First-principles data

## orthorhombic Al2InNP2 (Imm2)
DFT (PBEsol) results
remark: without LO-TO splitting
highest zone-center phonon frequency: 706 cm⁻¹

## rhombohedral Cs4HgP2 (R-3m)
DFT (PBEsol) results
remark: without LO-TO splitting
highest zone-center phonon frequency: 320 cm⁻¹

## BaRh2GeP (I4mm)
DFT (PBEsol) results
remark: without LO-TO splitting
highest zone-center phonon frequency: 351 cm⁻¹

## rhombohedral HfNiSi (R-3m)
MACE-MPA-0 (machine-learned potential) results
remark: without LO-TO splitting
highest zone-center phonon frequency: 307 cm⁻¹

## tetragonal Ag3La5 (P4/mmm)
MACE-MPA-0 (machine-learned potential) results
remark: without LO-TO splitting
highest zone-center phonon frequency: 91 cm⁻¹

## orthorhombic Nb8Pd (Fmmm)
PET-OMAD-S (machine-learned potential) results
remark: without LO-TO splitting
highest zone-center phonon frequency: 196 cm⁻¹

## rhombohedral AlCMo2 (R3m)
MACE-MPA-0 (machine-learned potential) results
remark: without LO-TO splitting
highest zone-center phonon frequency: 396 cm⁻¹

## tetragonal SSe2Te2Zn5 (I-4m2)
DFT (PBEsol) results
remark: without LO-TO splitting
highest zone-center phonon frequency: 278 cm⁻¹

## orthorhombic HfPd6Zn5 (Cmmm)
DFT (PBEsol) results
remark: without LO-TO splitting
highest zone-center phonon frequency: 202 cm⁻¹

## monoclinic AsSc3Te3 (P2_1/m)
SevenNet-0 (machine-learned potential) results
remark: without LO-TO splitting
highest zone-center phonon frequency: 202 cm⁻¹

## hexagonal Co3Pd (P6_3/mmc)
MACE-MPA-0 (machine-learned potential) results
remark: without LO-TO splitting
highest zone-center phonon frequency: 225 cm⁻¹

## tetragonal AgCo2Cu (I4/mmm)
DFT (PBEsol) results
remark: without LO-TO splitting
highest zone-center phonon frequency: 255 cm⁻¹

## trigonal AsHgP (P3m1)
DFT (PBEsol) results
remark: without LO-TO splitting
highest zone-center phonon frequency: 405 cm⁻¹

## tetragonal As4W5 (I4/m)
PET-MAD-S 1.6 (machine-learned potential) results
remark: without LO-TO splitting
highest zone-center phonon frequency: 301 cm⁻¹

## hexagonal GaPtSr (P-6m2)
PET-OMAD-S (machine-learned potential) results
remark: without LO-TO splitting
highest zone-center phonon frequency: 210 cm⁻¹

## trigonal C2Ca2Ni (P-3m1)
PET-OMat-S (machine-learned potential) results
remark: without LO-TO splitting
highest zone-center phonon frequency: 1535 cm⁻¹